## cubic RhSn$_{2}$ (Fm$\bar{3}$m)
r²SCAN results
density of states within about 0.2 eV of the Fermi energy: 0.375 states/eV per atom
Fermi-surface average of v$_{F}$: 8.586 10⁵ m/s
G$_{VRH}$: 33.93 GPa
polycrystalline Young's modulus (Hill): 92.60 GPa
c$_{11}$: 163.0 GPa
c$_{12}$: 89.47 GPa

## Pt4AuNi5 (P4/mmm)
EAM (force field) results
lowest zone-centre optic mode frequency (negative when imaginary): 38.80 1/cm

## TlPtAsO6 (P312)
HSE06 results
calculated band gap: 1.60 eV

## trigonal Ge$_{2}$Sb$_{2}$Se$_{5}$ (P$\bar{3}$m1), P-3m1 order with 14% unlike pairs
MACE-MPA-0 (machine-learned potential) results
remark: doubtful: it includes the strain energy of another functional's geometry
E$_{rel}$ (reference: P$\bar{3}$m1 ordering, 29% unlike pairs): 18.11 meV per atom

## kesterite Cu2ZnSnSe4 (I-4)
optB88-vdW results
calculated band gap: 0.00 eV
measured: band gap = 1.0 eV (direct)

## triclinic C$_{9}$H$_{8}$BrNO$_{2}$ (P$\bar{1}$)
r2SCAN+D3(BJ) results
calculated band gap: 2.02 eV

## monoclinic V$_{2}$In$_{3}$O$_{9}$ (P2$_{1}$)
PBE+U results
average volume per atom: 12.7 Å^3/atom

## orthorhombic NaCa$_{2}$BiO$_{5}$ (Immm)
AM05 results
remark: doubtful
hole effective mass m$_{h}$* harmonically averaged over directions: 2.050 m_e